Simulation summary

LuSc5IrO12 (P1) was studied in r2SCAN+D3(BJ), where its highest spin moment of any atom equals 1.345 μB and its E<sub>mix</sub> (ref. Sc<sub>6</sub>IrO<sub>12</sub> and Lu<sub>6</sub>IrO<sub>12</sub>, both R-3) equals 3.288 meV/atom.